Computed values

r²SCAN ΔSCF on r²SCAN+rVV10 geometries gives a surface Co atom (bonded to H and 9 Co, and to B of the adsorbate; 0.1 Å above the adsorbate-free surface's top heavy atom; one of 2 alike) beside the adsorbed product of the step BH3 → BH2* + H* on bare Co(0001) (coverage 1.19 per nm²) (remark: its lab check passed, but had no case like this; the product may have lower forms; about the mean of a spin-split line) a Co 2p3/2 binding energy shift relative to the substrate peak of -0.05 eV, a Co 2p3/2 CLS in the initial-state approximation, relative to the substrate peak of -0.09 eV and a Co 2p3/2 XPS shift due to final-state effects, measured from the substrate's own peak of 0.04 eV. HSE06 ΔSCF on r²SCAN+rVV10 geometries predicts that a Co atom (in C5H5Co; bonded to 5 C, and to 2 O of the surface) of the adsorbed product of the step O-H* + CoCp2 → O-Co(C5H5)* + CpH on hydroxylated m-HfO2(-111) slab with 2.3 singly coordinated and 2.3 bridge-bonded OH groups per nm² of surface (adsorbed at a surface density of 0.76 × 10¹⁴ per cm²) (remark: not checked against measurements; the product may have lower forms; less sure, as electrons probably drifted into a level that the hole pulls down; about the mean of a spin-split line; less sure for a transition metal in a compound) has a Co 2p3/2 binding energy shift with respect to Co bonded to 7 C in gas-phase CoCp(CO)2 of -1.14 eV. r²SCAN ΔSCF on r²SCAN+rVV10 geometries gives a Co atom (bonded to H and 4 C, and to 3 Mo of the surface) of intact adsorbed dicobalt hexacarbonyl tert-butylacetylene on clean Mo(110) (adsorbed at a surface density of 0.65 × 10¹⁴ per cm²) (remark: not checked against measurements; partly dissociated, with a bond stretched by over 18%; less sure for a transition metal in a compound) a core-level Co 2p3/2 binding-energy shift (relative to Co bonded to 5 C and Co in gaseous CCTBA, after adding the adsorbate-free surface's work function) of -2.96 eV, an initial-state part of the Co 2p3/2 shift (relative to Co bonded to 5 C and Co in gaseous CCTBA, after adding the adsorbate-free surface's work function) of -0.59 eV and a final-state (screening) part of the Co 2p3/2 shift (relative to Co bonded to 5 C and Co in gaseous CCTBA, after adding the adsorbate-free surface's work function) of -2.37 eV. r²SCAN ΔSCF on r²SCAN+rVV10 geometries gives a Co atom (bonded to 4 C, and to N and 2 Ta of the surface) of intact adsorbed CoCp2 on bare, distorted (100) surface of cubic TaN (adsorbed at a surface density of 0.65 × 10¹⁴ per cm²) (remark: not checked against measurements; the thin slab distorts; the surface is metastable, as it has a lower form; partly dissociated, with a bond stretched by over 18%; the slab is probably too thin, so it may be 0.4 eV off; less sure for a transition metal in a compound) a core-level Co 2p3/2 binding-energy shift (relative to Co bonded to 7 C in gaseous CoCp(CO)2, after adding the adsorbate-free surface's work function) of -5.21 eV, an initial-state part of the Co 2p3/2 shift (relative to Co bonded to 7 C in gaseous CoCp(CO)2, after adding the adsorbate-free surface's work function) of -2.04 eV and a final-state (screening) part of the Co 2p3/2 shift (relative to Co bonded to 7 C in gaseous CoCp(CO)2, after adding the adsorbate-free surface's work function) of -3.17 eV. r²SCAN ΔSCF on r²SCAN+rVV10 geometries gives a surface Co atom (bonded to 7 Si, and to Hf of the adsorbate; 0.5 Å below the adsorbate-free surface's top heavy atom) beside intact adsorbed HfI4 on clean CoSi2(111) with the surface stacking sequence Si/Co/Si (adsorbed at a surface density of 0.91 × 10¹⁴ per cm²) (remark: its lab check passed, but had no case like this; at best metastable, as a reacted form is lower) a Co 2p3/2 binding energy shift relative to the substrate peak of 0.21 eV, a Co 2p3/2 CLS in the initial-state approximation, relative to the substrate peak of 0.38 eV and a Co 2p3/2 XPS shift due to final-state effects, measured from the substrate's own peak of -0.17 eV.